Within PBEsol, ordered CdTe<sub>0.25</sub>Se<sub>0.75</sub> (space group P-43m) is found to have a formation energy per atom of -0.50 eV per atom.
A neutral mercury-on-zinc antisite in CdHgZnS<sub>3</sub> (cadmium mercury zinc sulfide) (space group P3m1) (biaxial ε<sub>∥</sub> = +2%, (0001) plane in the ordered lattice's basis, cell size 24 atoms) was studied in r²SCAN, where its calculated width of the largest electronic gap close to E<sub>F</sub> equals 0.745 eV and its calculated E<sub>gap</sub> (HOMO-LUMO) equals 0.745 eV.
Within PBEsol0, a two-dimensional (2D) nanosheet of BiS<sub>3</sub>Sc<sub>3</sub>Se<sub>2</sub>Te (remark: doubtful) is found to have an ionization potential of 6.96 eV.
ordered Ta<sub>0.5</sub>Nb<sub>1.5</sub>VC<sub>3</sub> (100) (space group C2/m) (4.6 Å thick film) was studied in LDA, where its work function equals 4.36 eV.
Within PET-OMat-S (machine-learned potential), intermetallic CoPt<sub>3</sub>Ni<sub>2</sub> (space group P4/mmm) is found to have a frequency of the lowest Γ-point optical mode (negative values denote imaginary frequencies) of 64.77 1/cm.
GaAl<sub>5</sub>Sb<sub>6</sub> (gallium aluminum antimonide) (space group Cm) was studied in PBEsol, where its a equals 18.94 Å, its b-axis length equals 4.361 Å, its c-axis length equals 8.723 Å and its conventional unit-cell parameter β equals 103.3 °.
Within PBE, the (0001) surface of rhombohedral Sb (space group R-3m) (7.4 Å film) (remark: doubtful: it includes the strain energy of another functional's geometry) is found to have a surface formation energy of 0.10 J/m2.
Within WC, MgCd<sub>2</sub>S<sub>3</sub> (magnesium cadmium sulfide) (space group Pmn2<sub>1</sub>) (remark: doubtful: it includes the strain energy of another functional's geometry) is found to have a formation energy per atom of -0.91 eV per atom.